With HISS, we obtain for N on O's site in amorphous InGaZnO4 of low density (4.75 g/cm³) (mean over sites) (remark: a learned potential made the glass; not checked against measurements, and a related check on crystals missed) a reaction energy ΔE for V_O (charge 0) + ½N2 → filled site (charge -1) with E_F at the conduction band minimum (negative if favourable) of -0.01 eV. Calculations on Si at the Al position in Al3 N4 Y1 (space group Cm) (ordered compound, not a random alloy, Wyckoff site 2a, 4 × N at d_avg = 1.96 Å) with r²SCAN with HSE06 band edges (remark: a charge may not be stable; the host's gap may be too narrow; this method missed its lab check) yield a (1+/1−) CTL above the VBM of 3.62 eV and a (1+/1−) CTL below the CBM of 0.09 eV. Calculations on the Ti + Zr system (two neutral atoms in free space) (lowest-energy state found, ratio of the interatomic potential to the unscreened nuclear repulsion) with scalar-relativistic r²SCAN (remark: not checked against measurements) yield a screening function at an interatomic distance of 0.6 Å of 0.0410, a screening function at an interatomic distance of 0.7 Å of 0.0286 and a screening function at an interatomic distance of 0.8 Å of 0.0194. Calculations on the adsorbed O atom on suspended single-layer penta-PdS2 with HSE06 (remark: not checked against measurements) yield a binding energy of the free neutral atom to the sheet (positive if bound) of 3.54 eV. Calculations on the gas-phase dissociative ionization e⁻ + BMe(NMe2) → BMe⁺ + NMe2 + 2 e⁻ with PBE0-D3(BJ)//ωB97X-D3(BJ) (remark: not checked against measurements) yield a reaction threshold energy from thermochemistry at 0 K of 12.86 eV. With HSE06-D3(BJ)//r²SCAN+rVV10 with a ωB97M-V cluster correction, we obtain for the reaction N-H* + SiCl4 → N-SiCl3* + HCl (first ligand exchange) on α-cristobalite SiO2(101) with 4.9 NH2 per nm² (1.63 nm² cell) (remark: not checked against measurements; the surface is metastable, as it has a lower form) a reactant adsorption energy (negative if bound) of -0.49 eV, an E_rxn (non-interacting reactants to non-interacting products) of -0.24 eV, a relative energy of the adsorbed product state before desorption (separated reactants = 0) of -0.41 eV and a desorption energy of the gas-phase product of 0.17 eV. Calculations on atomic N on the Si-terminated tetragonal WSi2(112) surface (1.2 N atoms/nm², most stable site) with rev-vdW-DF2 yield a N height above the topmost atoms of the clean surface of 0.39 Å, a distance between N and the closest Si atom of 1.73 Å, a distance between N and the closest W atom of 2.16 Å and an AIM atomic charge q_N of -1.91 e. With HSE06, we obtain for an ordinary Si-Si bond close to the interface of SiO2 with Si0.5Ge0.5(001) coherently strained to Si (1.4 Å into the Si0.5Ge0.5 from interface 1, at a site bonded to 1 Ge + 1 O + 2 Si) (remark: one site in one model; shallow levels aren't counted) a lowest-energy charge state over the entire Si0.5Ge0.5 bandgap of 0.00 e.